When Sn(SCN)F (space group Pnma) is calculated with r2SCAN + spin-orbit coupling, the SOC-induced valence-band spin splitting is 0.00 meV, the VB spin-splitting coefficient α is 0.00 eV Å, the CB spin splitting is 0.00 meV and the conduction band spin splitting parameter αc is 0.00 eV Å.

When C2 In1 O6 Rb1 (space group R-3, no. 148) is calculated with r2SCAN + spin-orbit coupling, the SOC-induced valence-band spin splitting is 0.00 meV, the VB spin-splitting coefficient α is 0.00 eV Å, the CB spin splitting is 0.00 meV and the conduction band spin splitting parameter αc is 0.00 eV Å.